Calculations on MgZn$_3$O$_4$ (Amm2) with GGA-PBEsol yield a directionally averaged hole effective mass (harmonic mean) of 0.625 m_e. Calculations on an atomically thin sheet of H$_2$NiO$_2$ (P$\bar{3}$m1) (2 layers) with r²SCAN yield a directionally averaged hole effective mass (harmonic mean) of 1.126 m_e and a largest single-site spin moment (m$_{max}$) of 1.686 μB. Calculations on an atomically thin sheet of lead selenide (PbSe) with WC yield a directionally averaged hole effective mass (harmonic mean) of 0.133 m_e. With PW91, we obtain for AlGaBP3 (Pm) a directionally averaged hole effective mass (harmonic mean) of 0.279 m_e. With PBE+D3, we obtain for MgZnSe2 (R3m) a directionally averaged hole effective mass (harmonic mean) of 0.321 m_e, a Voigt–Reuss–Hill shear modulus of 19.29 GPa, a Hill Young's modulus E$_H$ of 52.01 GPa, an elastic tensor component C$_{11}$ of 89.36 GPa and an elastic tensor component C$_{12}$ of 43.51 GPa. With PBE+D3(BJ), we obtain for PbCdI₄ (No. 10) (remark: doubtful) a directionally averaged hole effective mass (harmonic mean) of 1.084 m_e. Calculations on Mg$_2$Cd$_2$SnSiO$_8$ (Imm2) with GGA-PBEsol yield a directionally averaged hole effective mass (harmonic mean) of 1.168 m_e and an energy of mixing ΔE$_{mix}$ (reference states: Mg$_4$SnSiO$_8$ and Cd$_4$SnSiO$_8$, both in space group F$\bar{4}$3m) of 33.47 meV/atom. Calculations on In$_2$SeS (Pmn2$_1$) with BLYP+D3 yield a directionally averaged hole effective mass (harmonic mean) of 0.678 m_e. With GGA-PBEsol, we obtain for InGaAl₃As₅ (Imm2) a directionally averaged hole effective mass (harmonic mean) of 0.161 m_e, a Voigt–Reuss–Hill shear modulus of 36.82 GPa and a Hill Young's modulus E$_H$ of 93.61 GPa. Calculations on Na$_2$SrGeS$_4$ (I$\bar{4}$2m) with GGA-PBEsol yield a directionally averaged hole effective mass (harmonic mean) of 1.233 m_e and a highest phonon frequency at q = 0 for the cell used in the calculation of 372.8 cm⁻¹. With GGA-PBEsol, we obtain for ScCdInO$_4$ (R3m) a directionally averaged hole effective mass (harmonic mean) of 1.974 m_e. Calculations on SnGeS$_4$ (I4$_1$/a) with PBE+D3(BJ) (remark: doubtful) yield a directionally averaged hole effective mass (harmonic mean) of 1.656 m_e. With r2SCAN+rVV10, we obtain for Hf$_2$S$_3$Se (Cm) a directionally averaged hole effective mass (harmonic mean) of 0.407 m_e. With GGA-PBE, we obtain for Cs7RbPb2Cl12 (R32) (remark: doubtful) a directionally averaged hole effective mass (harmonic mean) of 4.787 m_e. With optB86b-vdW, we obtain for Ge$_3$SnSi$_2$N$_8$ (Pm) (remark: doubtful) a directionally averaged hole effective mass (harmonic mean) of 1.832 m_e. With rVV10, we obtain for a sheet of GeBiSbTe₄ (R3m, #160) (number of layers: 1) (remark: doubtful: the gap is so narrow that the bands may be inverted) a directionally averaged hole effective mass (harmonic mean) of 0.468 m_e. Calculations on an isolated sheet of In₄TeSeS₂ (Pm) (2-layer slab) with r2SCAN+D3(BJ) yield a directionally averaged hole effective mass (harmonic mean) of 3.518 m_e. With PBE+D3(BJ), we obtain for Ga$_3$Al$_2$As$_2$P$_3$ (Cm) a directionally averaged hole effective mass (harmonic mean) of 0.224 m_e and an energy of mixing ΔE$_{mix}$ (reference states: Ga$_3$Al$_2$P$_5$ and Ga$_3$Al$_2$As$_5$, both in space group Cm) of 11.80 meV/atom. Calculations on La$_2$Br$_5$Cl (Pm) with GGA-PBEsol (remark: doubtful) yield a directionally averaged hole effective mass (harmonic mean) of 0.864 m_e. Calculations on Sn$_3$ZnO$_4$ (Pmm2) with GGA-PBEsol yield a directionally averaged hole effective mass (harmonic mean) of 0.561 m_e. With vdW-DF-C09, we obtain for Al$_7$InP$_3$As$_2$Sb$_3$ (Pm) a directionally averaged hole effective mass (harmonic mean) of 0.230 m_e. With PBE+D3(BJ), we obtain for Ga$_8$AlInAs$_{10}$ (P$\bar{4}$) a directionally averaged hole effective mass (harmonic mean) of 0.068 m_e. Calculations on Hf$_3$ZrO$_8$ (I$\bar{4}$2m) with GGA-PBEsol (remark: doubtful) yield a directionally averaged hole effective mass (harmonic mean) of 1.276 m_e. Calculations on SnGe$_2$O$_6$ (C2) with GGA-PBEsol (remark: doubtful) yield a directionally averaged hole effective mass (harmonic mean) of 5.186 m_e.